{"formula": "a-SiO2 with a surface OH coverage of 4.1 per nm²", "case": "Mo(C6H6)2 adsorbed on a full inhibitor layer of acetic acid (bound by AcOH + OH* → C2H3O2* + H2O; 3.4 per nm²), supercell area of 1.45 nm²", "xc": "r2SCAN+rVV10", "remark": "one patch of a glass that a learned potential made; the slab has a lower form", "shortest H–O distance between the molecule and an inhibitor (H in the molecule, O in the inhibitor) [Å]": 2.49, "vertical position of the precursor's Mo atom relative to the topmost non-hydrogen atom of the unperturbed layer, positive above [Å]": 0.7, "net charge of the adsorbed molecule by Bader charge analysis [e]": 0.02}